formula; space group; case; functional; remark; result; experiment
Pb3O4; Pbam; -; HISS; -; "calculated max. energy gap near E_F 2.446 eV; calculated occupied-unoccupied gap 2.446 eV"; Pb3O4 (red lead, P42/mbc): band gap 2.14 eV
Ti₄SbN₂S; P-6m2; -; DFT (r2SCAN); -; ΔH_f -1.5 eV atom⁻¹; -
La₂IrAu₃Ga₄; C222; Cu_Au (5-fold site), site fraction 1/9; DFT (PBEsol); -; "a-axis lattice constant 6.128 Å; unit-cell parameter b 6.098 Å; lattice parameter c 10.46 Å; mean dopant-site bond length (CN = 5) 2.438 Å; relative change in volume per atom -1.280 %"; -
L12 trinickel silicide; -; Cd_Si, site fraction 1/8; DFT (r2SCAN); -; energy of substitution 2.8 eV; -
Ga₃BP₄; Amm2; -; r²SCAN-L; -; "harmonic mean of the directional hole effective masses 0.330 m_0; energy relative to the composition-weighted average of GaP and BP in their P42/mnm forms 146.7 meV per atom"; -
Sn2S3Te; P1; -; HSE06+D3(BJ); -; density of states within about 0.4 eV of the Fermi energy 0.085 states/eV per atom; -
PbCl2-type calcium fluoride; -; Er_Ca, site fraction 1/8; RS-DDH; -; "calculated occupied-unoccupied gap 4.388 eV; total spin magnetic moment of the cell 2 μB; maximum site-projected spin moment 1.998 μB"; -
BiSbSSeTe; Pm; -; HSE06+D3; -; energy relative to the composition-weighted average of Sb₂SSeTe and Bi₂SSeTe in their Pm forms -2.224 meV per atom; -
Zr₄NS; I4₁md; -; MACE-MPA-0 (machine-learned potential); -; ΔH_f -1.1 eV atom⁻¹; -
Be2SSe; P-4m2; As substituting for S, 6.25% As; hybrid DFT (HSE06); -; "calculated max. energy gap near E_F 2.052 eV; calculated occupied-unoccupied gap 0.907 eV; total spin magnetic moment of the cell 1 μB; maximum site-projected spin moment 0.282 μB"; -
SnGe2Si7; P1; neutral Ge vacancy (site 2 of 2), 30-atom cell; DFT (PBEsol); -; calculated occupied-unoccupied gap 0.000 eV; -
ZrFe; Pm-3m; neutral Hᵢ, 32-atom simulation cell, Zr-rich chemical potentials; DFT (PBEsol); doubtful: the cells may be in different spin or electronic states, so their differences needn't come from the stated change; formation enthalpy -0.4 eV; -